First-principles data

crystal  space group  method  remark  formation energy [eV per atom]
intermetallic Zr2AuAg  Pmmm, No. 47  GGA-PBEsol  -  -0.31
Cd2ScPd2  C2/m  rev-vdW-DF2  -  -0.55
Lu4Cu4O4SSe3  P4mm, No. 99  optB86b-vdW  doubtful: it includes the strain energy of another functional's geometry  -2.04
lithium silver aluminum sulfide (LiAgAl2S4)  I-4, No. 82  GGA-PBEsol  -  -1.03
ordered W0.5Mo0.5Si0.5Ge1.5  Cm, No. 8  GGA-PBEsol  -  -0.22
intermetallic Ta5Pt  C2/m, No. 12  MS-PBEl  -  -0.29
ordered AlAs0.8Sb0.2  R3m, No. 160  PET-MAD-S 1.6 (machine-learned potential)  -  -0.52
intermetallic TiRuCuSn  I-4m2, No. 119  HSE06 hybrid DFT  doubtful: it includes the strain energy of another functional's geometry  -0.35
LaMo2Si2C  P4/mmm, No. 123  DFT-LDA  -  -0.48
Sr2PtH4  I4/mmm  optB88-vdW  -  -0.70
calcite-type GaBO3  R-3c  r2SCAN meta-GGA  -  -2.37
BaLaNi2Sb2  P-3m1  DFT-LDA  doubtful: it includes the strain energy of another functional's geometry  -0.75
magnesium lead selenide (MgPb2Se3)  P-3m1, No. 164  GGA-PBEsol  -  -0.75
NaLaRuH6  F-43m  TM  -  -0.53
calcium palladium nitride (Ca2PdN2)  I4/mmm, No. 139  HSE06 hybrid DFT  doubtful: it includes the strain energy of another functional's geometry  -0.39
Ba4H4AtCl3  I4mm, No. 107  PET-MAD-S 1.6 (machine-learned potential)  -  -1.70